First-principles data

dissociation of adsorbed Rh(cyclo[CCHCHCHCH])(CH2CHCHCH2) into Rh(CH2CHCHCH2)* and cyclo[CCHCHCHCH]* on Rh(211) by harmonic transition-state theory on rev-vdW-DF2 (remark: this method missed its lab check on barriers; no saddle, and the path may rise further) -> log10(k_f/s⁻¹) at 200 °C 7.2, log10(k_f/s⁻¹) at 300 °C 8.2, log10(k_f/s⁻¹) at 400 °C 8.9, log10 of the reverse rate coefficient in s⁻¹ per surface site at 300 °C, for unit coverages of the reacting species 6.9
one Cu adatom on H/Ge(100)-(2×1) with H–Ge–Ge–H dimers by r²SCAN+rVV10 (remark: this method missed its lab check on metal adatoms; the adatom is metastable, as it's lower once it enters or rearranges the surface) -> adatom binding energy relative to the free atom (negative = bound) -1.730 eV
the Al adatom on Al/Cu-terminated θ-CuAl2(101), top atoms shifted to the lowest form found in the cut's own cell by r²SCAN (remark: this method missed its lab check on pure metals' adatoms; this form of the face wouldn't be stable in equilibrium; the path runs obliquely to this direction) -> diffusion barrier E_m along [-1-11] 0.69 eV, diffusion activation energy Q = E_f + E_m along [-1-11], stoichiometric crystal at 300 °C 1.31 eV, migration barrier perpendicular to [-1-11] 0.69 eV, diffusion activation energy Q = E_f + E_m across [-1-11], stoichiometric crystal at 300 °C 1.31 eV
amorphous In-Ga-Zn oxide (In:Ga:Zn = 1:3:2), O atom (bonded to 2 Ga and 1 Zn; 2.57 Å from the defect) at an O vacancy holding one H (charge +1; as H on metal; the missing O was bonded to 2 In, 1 Ga and 1 Zn; nearest metals Ga at 1.7 Å, In at 2.1 Å, In at 2.6 Å, Zn at 2.6 Å and Ga at 3.7 Å) by r²SCAN (remark: not checked against measurements; a learned potential made the glass; without the cell's charged background, about 0.2 eV higher per unit of positive charge; with the core hole its sign may differ) -> O 1s binding energy shift in the initial-state approximation, relative to the O mean in the pristine film -0.11 eV, ΔE_B(O 1s, initial state) with respect to the same site in the defect-free cell 0.28 eV
OH-terminated amorphous SiO2 (4.1 OH nm⁻²), reaction O-H* + Ru(EtCp)2 → O-Ru(EtCp)* + EtCpH (Ru(EtCp)2 = bis(ethylcyclopentadienyl)ruthenium) at a full inhibitor layer of benzotriazole (bound by benzotriazole + OH* → C6H4N3* + H2O; 2.1 per nm²), at a gas pressure of 10 Pa, in a 1.45 nm² simulation cell by transition-state theory on r²SCAN+rVV10 (remark: not checked against measurements; one patch of a glass that a learned potential made; the separated products may be too high; the slab has a lower form; with estimated vibrations) -> E_a for desorption of the gaseous product (Arrhenius, 250 °C) 1.00 eV, log10 A (s⁻¹) for desorption of the gaseous product at 250 °C 17.7, log10 of the rate coefficient for desorption of the gaseous product in s⁻¹ at 250 °C 8.1
Si(100)-(2×1):H,OH with one of each on every dimer and all OH along the same edge of the row, surface Si atom (bonded to H and 2 Si, and to F of the adsorbate; 1.5 Å below the adsorbate-free surface's top heavy atom) beside reacted F2 (split into 2 × F (on Si)), coverage = 0.85/nm2 by PBEsol ΔSCF on r²SCAN+rVV10 geometries (remark: other products may be lower) -> Si 2p3/2 BE (vs. E_vac of the adsorbate-free surface, one-point calibration to experiment) 104.87 eV, Si 2p3/2 chemical shift referenced to the substrate's own Si 2p3/2 line 1.16 eV
chlorine-on-oxygen substitutional defect in amorphous indium-gallium-zinc oxide (In:Ga:Zn molar ratio of 1:2:1), O site, bond lengths before defect formation: 1.85 Å to Ga, 1.94 Å to Zn, 2.27 Å to In, ε_F at CBM, vs. ½Cl2 and ½O2 by HISS (remark: a learned potential made the glass; not checked against measurements; one site in one model) -> formation energy in charge state +1 1.61 eV, formation energy in charge state -1 2.53 eV
Ti in place of one Nb atom 4.1 Å below the Si-terminated NbSi2(10-12) surface by RPBE on rescaled rev-vdW-DF2 geometries (remark: the same calculation in rev-vdW-DF2 missed its lab check on pure metals) -> ΔE_sub (Ti from Ti(s), Nb to Nb(s)) 0.12 eV